First-principles data

According to DFT (r2SCAN), a Zr_W⁰ center (site 2 of 2) in N₄W₃Zr₃ (C2, No. 5) (simulation box of 30 atoms) has a mean outward relaxation of the nearest neighbours around the defect of 0.071 angstrom and a largest host-atom relaxation distance of 0.095 angstrom.
At the hybrid DFT (HSE06) level, S₂Y (001) (P2₁/c, No. 14) (d_slab = 7.7 Å) shows an electron affinity of 3.94 eV.
At the DFT (PBEsol) level, CCrNW (112̄0) (P3m1, No. 156) (d_slab = 5.6 Å) shows an E_surf of 3.33 J m-2.
According to WC, a V_Au⁰ center in Ag₄Au₄Sn (I4/mmm, No. 139) (supercell size: 27 atoms, reference: pure elements) (remark: doubtful: it includes the strain energy of another functional's geometry) has an energy of formation of 1.04 eV.